Computed values

[r2SCAN+U] cubic O7W2Zr2 [Fd-3m, No. 227], temperature: 300: share of the heat-carrying phonons' scattering that is by four-phonon collisions in r2SCAN+U at 300 K = 10 %, free path beyond which half of the heat is carried at 300 K by the Boltzmann equation in r2SCAN+U = 33.0 nm